Calculated properties

crystal & space group & case & theory & remark & formation enthalpy [eV] \\
\hline
spinel CdCr2Se4 & Fd-3m & neutral Se interstitial, 28-atom cell, from the pure elements & rSCAN & doubtful: it includes the strain energy of another functional's geometry & 2.49 \\
ordered PbS0.5Se0.5 & R-3m, No. 166 & neutral Se vacancy, relative to the pure elements, supercell of 52 atoms & SevenNet-l3i5 (machine-learned potential) & - & 1.57 \\
β-Ge3N4 & P63/m & neutral N interstitial, 28-atom cell, Ge-rich & PET-OMat-S (machine-learned potential) & - & 4.75 \\
Pd2BaCTe & Pmm2, No. 25 & neutral C vacancy, relative to the pure elements, supercell of 30 atoms & PBEsol & - & -1.90 \\
SnGeS2Se2 & C2/m, No. 12 & neutral Sn vacancy, relative to the pure elements, supercell of 36 atoms & rev-vdW-DF2 & doubtful: the cell, or its vacuum, may be too small for this result & 2.95 \\
Zn3Mg3S5Se & P3m1, No. 156 & neutral Zn vacancy (site 2 of 3), relative to the pure elements, supercell of 48 atoms & LDA & doubtful: it includes the strain energy of another functional's geometry & 4.34 \\
rocksalt MgS & - & neutral S vacancy, 32-atom simulation cell, Mg-rich chemical potentials & PBE+D3 & doubtful: it includes the strain energy of another functional's geometry & 1.36 \\
Li2S & Immm & neutral S interstitial, under +3.6% of biaxial strain in the (110) plane, 24-atom cell, Li-rich & r²SCAN+rVV10 & doubtful: it includes the strain energy of another functional's geometry & 5.88 \\